{"formula": "InGaZnO4 with an amorphous structure", "case": "In atom (neighbours O at 2.05, 2.11, 2.11, 2.21 and 2.38 Å; nearest metal Ga at 3.02 Å; 2.8 Å from the defect) at an O vacancy holding one H (charge 0; as H on metal; the missing O was bonded to 3 In and 1 Zn; nearest metals In at 2.1 Å, Zn at 2.3 Å, In at 2.5 Å, In at 2.8 Å and Ga at 3.0 Å)", "xc": "r2SCAN meta-GGA", "remark": "not checked against measurements; a learned potential made the glass; this method's Ga and In couplings were 30 to 70% too small in two measured radicals; the isotropic part lacks core polarization; this form is never the stable one in HSE06", "¹¹⁵In isotropic hyperfine coupling constant [MHz]": 149, "¹¹⁵In HFCC (smallest-magnitude principal component) [MHz]": 146, "¹¹⁵In hyperfine interaction along the principal axis of second-strongest coupling [MHz]": 146, "¹¹⁵In A-tensor principal value (largest by absolute value) [MHz]": 155}